Computed values

With r²SCAN, we obtain for a Zn atom (with a share of the trapped electrons; neighbours O at 1.97, 2.04 and 2.16 Å; nearest metal Ga at 2.49 Å; 1.88 Å from the defect) at an O vacancy (charge 0; the missing O was bonded to 1 In, 1 Ga and 2 Zn; nearest metals Ga at 1.6 Å, Zn at 1.9 Å, Zn at 2.5 Å, In at 2.5 Å and Ga at 3.5 Å) in amorphous InGaZnO4 (cooled at 3 K/ps) (remark: a learned potential made the glass) an excess s-electron population in the atomic sphere over that of the same atom in the absence of the defect of 0.08.